Simulation summary

We ran HSE06 on C$_8$H$_7$BrO$_2$Ru [P$\bar{1}$] and found that its calculated band gap E$_g$ is 3.74 eV.

When MgIr3(SO4)6 [R3] is calculated with r²SCAN, the ΔH$_f$ is -1.30 eV atom⁻¹.

We ran r²SCAN on Zr2NbMn9 [R-3m] and found that its logarithmic derivative of the magnetic moment with respect to volume is 1.26 and its bulk modulus is 82.8 GPa.

We ran r²SCAN on AlZn$_2$Zr$_3$ [P4/mmm] and found that its width of the hyperbolic region is 0.00 eV and its ⟨ε$_2$^inter⟩ (800–2500 nm) is 35.

We ran r2SCAN shifted to the HSE06 gap + spin-orbit coupling on Sr3PbCl8 [I4/mmm] and found that its direct absorption edge (α = 1 μm⁻¹) is 4.92 eV, its calculated offset of the absorption onset above the band gap is 0.38 eV, its direct absorption edge (α = 10 μm⁻¹) is 4.95 eV, its direct optical absorption coefficient α at λ = 589 nm is 0.00 per μm and its ideal solar cell efficiency for a 0.5 μm thick absorber with direct absorption only is 0.0 %.

We ran r²SCAN on Mg2NbIn4 [I4/mmm] and found that its imaginary dielectric function ε$_2$ (interband only) at 3 eV is 24 and its imaginary dielectric function ε$_2$ (interband only) at 5 eV is 7.1.

When AuGa5Te8 [P-42m] is calculated with r2SCAN + spin-orbit coupling, the spin-splitting energy ΔE (VB) is 0.00 meV, the k-linear spin-splitting coefficient of the valence band is 0.09 eV Å, the conduction-band spin splitting is 9 meV and the coefficient α of the linear-in-k spin splitting in the conduction band is 0.43 eV Å.

When Ga$_7$Ag$_3$ [C2/m] is calculated with r²SCAN, the σ$_{abs}$/V for a small spherical nanoparticle in water at λ = 400–700 nm is 5.9 μm²/μm³ and the σ$_{abs}$/V for a small spherical nanoparticle in water at λ = 700–1350 nm is 1.6 μm²/μm³.

When Ba2Pd4PtSn3 [P-4m2] is calculated with r²SCAN, the PDOS(E$_F$) of barium 5d orbitals per eV per atom of Ba is 0.53, the PDOS(E$_F$) of palladium 4d orbitals per eV per atom of Pd is 0.33, the PDOS(E$_F$) of platinum 5d orbitals per eV per atom of Pt is 0.64, the PDOS(E$_F$) of tin 5s orbitals per eV per atom of Sn is 0.067 and the PDOS(E$_F$) of tin 5p orbitals per eV per atom of Sn is 0.73.

When Mn$_4$Ta$_3$Ti [P4/mmm] is calculated with r²SCAN, the magnetization M is 0.06 μB per atom.

We ran r²SCAN on AuSi [Cmcm] and found that its D(E$_F$) is 0.039 per eV per atom.

We ran r2SCAN+rVV10 shifted to the HSE06 gap on PdAgCsCl$_6$ [P312] and found that its refractive index n (λ → ∞) is 2.02, its electronic dielectric constant is 4.07, its birefringence Δn at long wavelengths is 0.158, its optical anisotropy Δn (589 nm) is 1.053, its direct absorption edge (α = 1 μm⁻¹) is 1.79 eV and its calculated offset of the absorption onset above the band gap is 0.05 eV.

We ran r²SCAN on Ga$_6$RhNiBa$_2$ [R$\bar{3}$m] and found that its ε$_1$ at 633 nm is 2.3 and its imaginary relative permittivity (2nk) at 633 nm is 25.

When Zn$_2$Au$_4$AgCu [R$\bar{3}$m] is calculated with r²SCAN, the ⟨ε$_2$^inter⟩ (800–2500 nm) is 24.

When AgScSbS4 [Imma] is calculated with r²SCAN, the L* value is 61, the CIELAB a* is -5, the CIELAB b* is 2 and the chroma C* is 6.

We ran r²SCAN on Mo2MnFe3 [P63/mmc] and found that its μ_0M_s is 0.51 T and its spin polarization at E$_F$ is 19 %.